{"formula": "YNi4Sn6", "sg": "I-42m", "case": "(100) surface, 10.1 Å film", "xc": "PET-OMat-S (machine-learned potential)", "surface energy [J/m2]": 0.83}
{"formula": "V4Mo", "sg": "R-3m", "xc": "PET-MAD-S 1.6 (machine-learned potential)", "lowest optical phonon at the zone centre (negative if imaginary) [cm⁻¹]": 183.3}
{"formula": "CaNiAsN", "sg": "P4/nmm", "case": "Ba substituting for Ca, 1 in 8", "xc": "r²SCAN+SOC", "density of states within about 0.4 eV of the Fermi level [states/eV per atom]": 0.380}
{"formula": "Rb2PoCl6", "sg": "No. 87", "case": "substitutional vanadium impurity at the polonium site, 1/4 substitution", "xc": "MVS", "net spin moment of the cell [μB]": 1.008, "largest spin moment on one atom [μB]": 1.059}
{"formula": "Hf2PSe (11-20) surface", "sg": "No. 160", "case": "7.2 Å thick film", "xc": "r²SCAN", "mean distance to the nearest neighbour [Å]": 2.505, "distance between the film's outermost nuclei [Å]": 5.968, "shortest distance between two atoms [Å]": 2.411}
{"formula": "MgPdGa", "sg": "Pnma", "case": "(010) surface, 6.3 Å film", "xc": "GAM", "remark": "doubtful: it includes the strain energy of another functional's geometry", "surface energy [J/m2]": 1.01}
{"formula": "Zn3S2Te", "sg": "R3m", "case": "Al substituting for Zn (next to 3 S and 1 Te), 1 in 12", "xc": "HSE06", "remark": "doubtful: the run may have ended in a false, metastable or unconverged electronic or spin state", "theoretical widest gap near the Fermi level [eV]": 1.094}
{"formula": "TiZr4HfN6", "sg": "No. 156", "case": "substitutional molybdenum impurity at the zirconium site (Mo(Zr)) (site 1 of 4), 1/16 substitution", "xc": "r²SCAN+rVV10+SOC", "substitution energy [eV]": 3.29}
{"formula": "ordered GaTeBr0.5I0.5", "sg": "No. 8", "case": "neutral helium interstitial (He(i)), simulation box of 36 atoms", "xc": "HSE06+D3(BJ)", "theoretical widest gap near the Fermi level [eV]": 1.767, "theoretical gap between filled and empty levels [eV]": 1.767}
{"formula": "ordered TiI2.5Br0.5", "sg": "No. 38", "xc": "r²SCAN", "theoretical band gap [eV]": 0.37}
{"formula": "FeCo6Ni2", "sg": "Immm", "case": "(110) surface, 9.3 Å film", "xc": "SevenNet-l3i5 (machine-learned potential)", "surface energy [J/m2]": 2.72}
{"formula": "Pb2SnSeTe2", "sg": "P1", "case": "neutral Te vacancy (site 2 of 4), 24-atom cell, from the pure elements", "xc": "PET-MAD-S 1.6 (machine-learned potential)", "defect formation energy [eV]": 2.26}